Computed values

| crystal | system | theory | remark | Ec (intrinsic, max. path slope, forward) [MV/cm] | homogeneous-switching coercive field from the path's steepest slope, backward [MV/cm] |
|---|---|---|---|---|---|
| polar o-HfO₂ co-doped on the cation sublattice with Al (12.5%) and Ta (12.5%) | fully relaxed, one Hf₂₄Al₄Ta₄O₆₄ SQS, uniform switching through the tetragonal P4_2/nmc structure | DFT (PBEsol) | the same calculation in r2SCAN+rVV10 missed its lab check; the tetragonal structure is no minimum here, so the path may pass by others; real films switch at far lower fields | 11.6 | 32.0 |
| P6_3mc ZnO | (0001) film, -2% biaxial strain, homogeneous polarization switching via the h-BN-like structure | DFT-LDA | the same calculation in r2SCAN+rVV10 missed its lab check; real films switch at far lower fields | 43.8 | 43.9 |
| wurtzite ZnO co-doped with Li (8.33% of cation sites) and In (8.33% of cation sites) | stress-free, one Zn₄₀Li₄In₄O₄₈ SQS, homogeneous ferroelectric reversal along the path through the layered-hexagonal nonpolar reference | DFT (PBEsol) | the same calculation in r2SCAN+rVV10 missed its lab check; real films switch at far lower fields | 13.2 | 11.9 |
| polar orthorhombic (Pca21) HfO2 with La on 3.12% of the cation sites, Al on 3.12% of the cation sites and compensating vacancies on 1.56% of the O sites | stress-free, one quasi-random Hf30LaAlO63 cell, uniform polarization reversal with oxygen crossing the cation planes, through Pbcm | DFT (PBEsol) | the same calculation in r2SCAN+rVV10 missed its lab check; real films switch at far lower fields | 18.3 | 16.4 |
| ZrO₂ in space group Pca2₁ (No. 29) | (001) film, -3% biaxial strain, homogeneous switching with exchange of the polar and spacer layers | r²SCAN+rVV10 | this method missed its lab check; real films switch at far lower fields | 12.6 | 12.7 |
| vacancy-compensated Mg-doped Pca2₁ ZrO₂, Mg on 3.12% of cation sites and vacancies on 1.56% of O sites | (001) film, -3% biaxial strain, Zr₃₁MgO₆₃ SQS cell, homogeneous polarization switching via Pbcm with O crossing the cation planes | r²SCAN+rVV10 | this method missed its lab check; real films switch at far lower fields | 14.6 | 15.4 |
| polar o-ZrO₂ co-doped on the cation sublattice with Lu (12.5%) and Ta (12.5%) | fully relaxed, one Zr₂₄Lu₄Ta₄O₆₄ SQS, uniform switching through the tetragonal P4_2/nmc structure | r²SCAN+rVV10 | this method missed its lab check; real films switch at far lower fields | 10.2 | 10.7 |
| wurtzite ZnO co-doped with Li (8.33% of cation sites) and Ga (8.33% of cation sites) | stress-free, one Zn₄₀Li₄Ga₄O₄₈ SQS, homogeneous ferroelectric reversal along the path through the layered-hexagonal nonpolar reference | r²SCAN+rVV10 | this method missed its lab check; real films switch at far lower fields | 13.8 | 12.8 |
| vacancy-compensated Ba-doped Pca2₁ HfO₂, Ba on 3.12% of cation sites and vacancies on 1.56% of O sites | ε = +2% (biaxial), (001) film, Hf₃₁BaO₆₃ SQS supercell, uniform P reversal, spacer and polar layers trading places | DFT (PBEsol) | the same calculation in r2SCAN+rVV10 missed its lab check; real films switch at far lower fields | 17.8 | 17.5 |
| vacancy-compensated Gd-doped Pca2₁ Hf₀.₅Zr₀.₅O₂, Gd on 6.25% of cation sites and vacancies on 1.56% of O sites | (111)-oriented film at +3% epitaxial strain, biaxial, one Hf₁₅Zr₁₅Gd₂O₆₃ special quasirandom structure, uniform switching through the t-phase | DFT-LDA | the same calculation in r2SCAN+rVV10 missed its lab check; real films switch at far lower fields | 11.3 | 3.6 |
| Pca2₁ ZrO₂ with Ce on 12.5% of cation sites, the dopants filling neighbouring cation planes one after another along a | Zr₂₈Ce₄O₆₄ cell, zero applied stress, homogeneous P reversal with polar → spacer and spacer → polar layer transformation | r²SCAN+rVV10 | this method missed its lab check; real films switch at far lower fields | 7.3 | 7.4 |
| V/N co-substituted polar orthorhombic Hf₀.₅Zr₀.₅O₂, V at 6.25% of the cation sublattice and N at 3.12% of the anion sublattice | stress-free, one Hf₁₅Zr₁₅V₂O₆₂N₂ SQS, homogeneous ferroelectric reversal, oxygen shifting across the cation planes via the Pbcm phase | DFT-LDA | the same calculation in r2SCAN+rVV10 missed its lab check; real films switch at far lower fields | 15.9 | 16.3 |